| crystal | symmetry | system | functional | remark | result |
|---|---|---|---|---|---|
| alpha-Al2O3 | R-3c | C on O's site next to interstitial H, charge 0, C1 symmetry, local vibrational mode: the highest of 2, mainly a stretch of C-H | DFT (r2SCAN) | - | v = 0 → 1 transition wavenumber in this mode's one-dimensional anharmonic potential 3038 cm⁻¹; ν_anh(0→2) 5963 cm⁻¹; ν_anh(0→1) with D replacing H 2248 cm⁻¹; frequency ratio r = ω_H/ωD including anharmonicity 1.352; relative anharmonic correction to the harmonic frequency -3.6 % |
| c-In₂O₃ | - | C at the O position neighboring C at the O position, charge +2, atom: In with 4 O at 2.10 to 2.15 Å and 2 C at 2.27 Å, 2.3 Å from the defect | PBEsol ΔSCF on r2SCAN geometries | such values missed their lab check, which had only other elements | In 3d core-level shift relative to the same site in the perfect crystal 1.08 eV; In 3d XPS chemical shift vs. the mean of all indium sites in the defect-free crystal 1.09 eV |
| interstitial O in amorphous In-Ga-Zn-O with an In:Ga:Zn atomic ratio of 5:1:6 | - | at a site where it rests at charge 0 as a peroxide ion, with O bonded to In at 2.20 Å, In at 2.28 Å, In at 2.55 Å, and O bonded to In at 2.23 Å, In at 2.28 Å, Zn at 2.40 Å, Fermi level at the conduction band minimum, against ½O2 | DFT (r2SCAN) | a learned potential made the glass; not checked against measurements, and a related check on crystals missed; a single hole may be bound too weakly; one site in one model | energy required to form the defect in charge state -1 0.55 eV |
| dissociation of SiI₃N(C(CH₃)(NCH₃))(CH₃)* into Me-amd* and SiI₃* on Si-terminated CoSi₂(111) | - | Me-amd: N,N'-dimethylacetamidinate | RPBE//rev-vdW-DF2 | only an estimate, as no saddle converged | Ea,app (from the gas-phase reactant) 1.74 eV |
| OH-terminated amorphous HfO₂ (6.7 OH nm⁻²) | - | MoO2Cl2 adsorbed on a full inhibitor layer of aniline (bound by aniline + OH* → C6H6N* + H2O; 4.2 per nm²), 1.19 nm² cell | rev-vdW-DF2//r2SCAN+rVV10 | not checked against measurements; one patch of a glass that a learned potential made | molecular adsorption energy (negative if bound) -0.35 eV |
| SiH₂Cl* on mixed Ru/Si-terminated RuSi(110) (CsCl structure) | - | - | rev-vdW-DF2 | - | shortest adsorbate-to-substrate Si–Ru bond distance 2.38 Å; shortest adsorbate-to-substrate H–Ru bond distance 1.72 Å; d_max(Si-H) within the adsorbate 1.75 Å; Si–Cl bond distance in the adsorbate 2.10 Å |
| Si(001)–HfSiO₄ interface | - | O atom (bonded to 1 Si at 1.61 Å and 1 Hf at 1.93 Å with an angle of 169°; 0.7 Å into the amorphous HfSiO4 from the interface) in a stack | HSE06 ΔSCF | atoms' shifts narrowly missed their lab check; one small model of the interface | O 1s chemical shift from the average binding energy in the bulk-like region of the amorphous HfSiO₄ -0.84 eV |
| the reaction SiHF2* → SiHF* + F* on Ni/Si-terminated NiSi(111) | - | - | harmonic transition-state theory on optB88-vdW//rev-vdW-DF2 | the same calculation in rev-vdW-DF2 missed its lab check on barriers; the saddle has no imaginary mode on a rigid slab | decadic logarithm of the forward rate coefficient in s⁻¹ at 200 °C 5.7; decadic logarithm of the forward rate coefficient in s⁻¹ at 300 °C 6.8; decadic logarithm of the forward rate coefficient in s⁻¹ at 400 °C 7.6; log10 kb (s⁻¹ per site, unit coverages) at 300 °C 4.2 |
| Al-terminated RuAl(100) slab with adsorbed cyclo[CH₂CH₂CH₂CH₂CH₂] | - | - | rev-vdW-DF2 | this method missed its lab check on binding energies | G_ads (harmonic), 10 Pa, 200 °C 0.71 eV; G_ads (harmonic), 10 Pa, 300 °C 0.94 eV; G_ads (harmonic), 10 Pa, 400 °C 1.17 eV |
| amorphous InGaZnO4 | - | O atom (neighbours Ga at 1.86 Å (which has 5 O), Ga at 1.88 Å (4 O), In at 2.31 Å (4 O), In at 2.42 Å (6 O); 3.77 Å from the defect) at an O vacancy (charge 0; the missing O was bonded to 3 In and 1 Zn; nearest metals In at 1.7 Å, Zn at 1.7 Å, In at 2.3 Å, In at 2.6 Å and Ga at 3.6 Å), 1 eV broadening, energy scale calibrated to ZnO's measured peak | LAK with a full core hole on r2SCAN geometries | such values missed their lab check; a learned potential made the glass | O K-edge onset energy (σ = 0.25 Mb) 532.41 eV; centroid energy of the O K-edge absorption spectrum between 528 and 548 eV 538.73 eV; energy position of peak 1 of 2 in the O K-edge X-ray absorption near-edge structure 534.4 eV; absorption peak position E_peak at the O K edge (peak 2 of 2) 539.7 eV |
| gaseous AlCl(OEt) | - | name: chloro(ethoxo)aluminium | CCSD(T)//ωB97X-D3(BJ) | not checked against measurements | vertical ionization energy 8.50 eV; adiabatic ionization energy 7.22 eV; E(neutral) − E(anion) with both at the neutral equilibrium geometry 1.49 eV; adiabatic electron affinity 1.99 eV; anion VDE 2.50 eV |
| 6-atom Ag cluster on H-covered Si(100)-(2×1), each dimer atom bearing one H | - | unreacted with the surface | rev-vdW-DF2 | the same calculation in r2SCAN+rVV10 missed its lab check; rests on an intact structure that is metastable against reacting with the surface; the flat form isn't level | energy of the heaped or upright form less the flat-lying form -0.33 eV |
| the reaction 2 Al(CH3CH(CH2)CH3)3(g) + RhCp(CO)2(g) → RhAl(s) + AlCp(g) + 6 CH3C(CH2)CH3(g) + 2 CO(g) + 3 H2(g) | - | - | CCSD(T) with measured sublimation enthalpies and rev-vdW-DF2's formation energy of the solid | - | reaction enthalpy at 298 K 3.10 eV |
| zinc-blende GeSi | F-43m | Ca on Si's site, ordered model, charge -2, Ca relaxed off the site, no free-carrier scattering, 1e20 defects/cm³, 300 K, relaxation-time approximation | r2SCAN + T-matrix and Boltzmann transport | this method missed its lab check on dopants that give free carriers; the real, disordered material conducts heat much less well | phonon frequency at 50% thermal conductivity accumulation 1.2 THz; cutoff phonon mean free path for 50% accumulation of κ_lat 800 nm |
| α-cristobalite SiO2(101) with 4.9 single silanols per nm² | - | band of the Si-O stretch of OH bonded to Hf and Si (mixed with the motion of the slab's own bonds; one mode per cell) at the reacting site after the step Hf-O-H* + SiH3(NiPr2) → Hf-O-SiH3* + HNiPr2 (earlier: HfCl4 binds at O-H and loses Cl as HCl, then H2O replaces the grafted group's Cl with OH, releasing HCl (three times)), 1.6 nm² cell | DFT-PBEsol | such values missed their lab check in r2SCAN+rVV10; the product may have lower forms | harmonic frequency 823 cm⁻¹ |
| LuCu₄Al₈ | #139 | r2SCAN structure | PBEsol + Boltzmann transport with a constant mean free path | not checked against measurements | transverse orbital magnetoresistance Δρ/ρ at Bλ = 100 T nm (averaged over three axes) 4.1 %; transverse orbital magnetoresistance Δρ/ρ at Bλ = 1000 T nm (averaged over three axes) 89 %; relative resistivity change from orbital motion in a longitudinal magnetic field, averaged over three axes at Bℓ = 100 T nm 2.1 %; relative resistivity change from orbital motion in a longitudinal magnetic field, averaged over three axes at Bℓ = 1000 T nm 30 % |